Simulation summary

α-cristobalite SiO2(101) with 4.9 single silanols per nm², reaction O-Sb(OEt)2* + H → O-Sb(OEt)(OCHMe)* + H2 (hydrogen abstraction by a radical; following O-H* + Sb(OEt)3 → O-Sb(OEt)2* + EtOH; the grafted Sb is bonded to one O of the surface), 1.63 nm² cell | ωB97M-V//r2SCAN+rVV10 (remark: not checked against measurements) | activation energy from the adsorbed state 0.13 eV | apparent barrier referenced to separated reactants 0.27 eV | energy barrier of the reverse surface reaction, from adsorbed products 0.62 eV | overall activation energy, largest rise from any state to a later one, with desorption included 0.27 eV